Computed values

Y2Bi2O7 (C2221) by HSE06 hybrid DFT → computed minimum direct energy gap 2.28 eV, computed band gap in the presence of spin-orbit coupling 2.28 eV
LiMgSbO4 (P4122) by HSE06 hybrid DFT → computed minimum direct energy gap 4.60 eV
Zn2Be3O5 (Cmc21) by HSE06 hybrid DFT → computed minimum direct energy gap 5.40 eV; vs observed: Be0.6Zn0.4O (alloy, wurtzite, P63mc): band gap 5.01 eV
ordered In<sub>0.75</sub>Ga<sub>1.25</sub>O<sub>3</sub> (Ia-3d, cubic) by HSE06 hybrid DFT → computed minimum direct energy gap 3.39 eV, computed band gap in the presence of spin-orbit coupling 3.39 eV
KInTe<sub>2</sub> (I4/mcm, tetragonal) by HSE06 hybrid DFT → computed minimum direct energy gap 1.99 eV, computed band gap in the presence of spin-orbit coupling 1.58 eV
Ho<sub>2</sub>S<sub>3</sub> (R-3c, rhombohedral) by HSE06 hybrid DFT (remark: 4f levels left out) → computed minimum direct energy gap 3.71 eV; vs observed: Ho2S3 (monoclinic, P21/m): band gap 2.58 eV
BaAlF5 (P21/c) by HSE06 hybrid DFT → computed minimum direct energy gap 9.67 eV
ordered Zn<sub>2</sub>Ga<sub>0.5</sub>Al<sub>2.5</sub>S<sub>6</sub> (P1, triclinic) by HSE06 hybrid DFT → computed minimum direct energy gap 3.98 eV, computed band gap in the presence of spin-orbit coupling 3.90 eV, crystal density 2.94 g cm⁻³, energy relative to competing phases 47 meV atom⁻¹
BeAl4B2O10 (P-1) by HSE06 hybrid DFT → computed minimum direct energy gap 8.04 eV
GdSc<sub>15</sub>O<sub>24</sub> (P1, triclinic) by HSE06 hybrid DFT → computed minimum direct energy gap 4.91 eV
YAl<sub>3</sub>N<sub>4</sub> (Cm, monoclinic) by HSE06 hybrid DFT → computed minimum direct energy gap 4.30 eV
Ba<sub>4</sub>SbI<sub>5</sub> (Immm, orthorhombic) by HSEsol → computed minimum direct energy gap 1.90 eV, crystal density 4.61 g cm⁻³
Ge<sub>2</sub>Si (P4<sub>2</sub>/ncm, tetragonal) by HSE06 hybrid DFT → computed minimum direct energy gap 2.05 eV, computed band gap in the presence of spin-orbit coupling 1.26 eV
Tl<sub>2</sub>Ba<sub>5</sub>F<sub>12</sub> (R-3m, rhombohedral) by HSE06 hybrid DFT → computed minimum direct energy gap 4.26 eV
Rb6Cu3MnTa2Se4S8 (Fddd) by HSE06 hybrid DFT → computed minimum direct energy gap 0.95 eV, computed band gap in the presence of spin-orbit coupling 0.93 eV
PrClF<sub>2</sub> (P2<sub>1</sub>/m, monoclinic) by HSE06 hybrid DFT (remark: 4f levels left out) → computed minimum direct energy gap 6.81 eV
Bi<sub>2</sub>Sn<sub>2</sub>S<sub>5</sub> (P-3m1, trigonal) by HSE06+D3 → computed minimum direct energy gap 0.69 eV, computed band gap in the presence of spin-orbit coupling 0.16 eV, crystal density 6.22 g cm⁻³, energy relative to competing phases 70 meV atom⁻¹
Ba4GeTe2 (I-42d) by HSE06 hybrid DFT → computed minimum direct energy gap 1.01 eV, computed band gap in the presence of spin-orbit coupling 0.95 eV
RuGe<sub>20</sub>Te<sub>2</sub> (P-3m1, trigonal) by r2SCAN+rVV10 → computed minimum direct energy gap 0.10 eV
ordered CuGaGe<sub>0.5</sub>Si<sub>0.5</sub>S<sub>4</sub> (P1, triclinic) by HSE06 hybrid DFT → computed minimum direct energy gap 3.14 eV, computed band gap in the presence of spin-orbit coupling 3.09 eV, crystal density 3.58 g cm⁻³, energy relative to competing phases 28 meV atom⁻¹
Ba<sub>2</sub>TaN<sub>3</sub> (C2/c, monoclinic) by HSE06 hybrid DFT → computed minimum direct energy gap 3.01 eV, computed band gap in the presence of spin-orbit coupling 2.99 eV
Cs<sub>2</sub>ZnTe<sub>2</sub> (Pccm, orthorhombic) by HSE06 hybrid DFT → computed minimum direct energy gap 2.99 eV
BaSr<sub>2</sub>TiO<sub>5</sub> (P4/ncc, tetragonal) by r2SCAN+U → computed minimum direct energy gap 3.42 eV
ordered K<sub>0.5</sub>Na<sub>0.5</sub>GaO<sub>2</sub> (C2, monoclinic) by HSE06 hybrid DFT → computed minimum direct energy gap 4.54 eV, computed band gap in the presence of spin-orbit coupling 4.54 eV, crystal density 3.91 g cm⁻³, energy relative to competing phases 16 meV atom⁻¹
BaPdS<sub>2</sub> (I4<sub>1</sub>/amd, tetragonal) by HSE06 hybrid DFT → computed minimum direct energy gap 2.20 eV
Cd<sub>3</sub>Zn<sub>6</sub>Al<sub>2</sub>S<sub>11</sub> (P31m, trigonal) by r2SCAN+rVV10 → computed minimum direct energy gap 2.91 eV
Ba<sub>2</sub>Ti<sub>3</sub>O<sub>8</sub> (Cmmm, orthorhombic) by HSE06 hybrid DFT → computed minimum direct energy gap 3.18 eV, computed band gap in the presence of spin-orbit coupling 2.93 eV
MgZnI4 (Pnma) by HSE06 hybrid DFT → computed minimum direct energy gap 3.54 eV
LuTeBr (Pmmn, orthorhombic) by HSE06 hybrid DFT → computed minimum direct energy gap 2.19 eV, crystal density 5.72 g cm⁻³, energy relative to competing phases 16 meV atom⁻¹
Li<sub>4</sub>CdGe<sub>2</sub>TeSe<sub>6</sub> (Cc, monoclinic) by HSE06 hybrid DFT → computed minimum direct energy gap 2.57 eV, computed band gap in the presence of spin-orbit coupling 2.41 eV
WBSe3 (R3m) by HSEsol → computed minimum direct energy gap 2.21 eV, computed band gap in the presence of spin-orbit coupling 1.62 eV, crystal density 7.55 g cm⁻³, energy relative to competing phases 8 meV atom⁻¹
Al<sub>8</sub>C<sub>3</sub>N<sub>4</sub> (R-3m, rhombohedral), no spin by r2SCAN meta-GGA → computed minimum direct energy gap 0.83 eV